Calculated properties

compound, symmetry, case, method, net spin magnetization integrated over the cell [Bohr magnetons], maximum local spin moment [Bohr magnetons]
Na3LiI4, Cmmm, "Pb substituting for Na (site 2 of 2), 1 in 12", LDA, 1, 0.640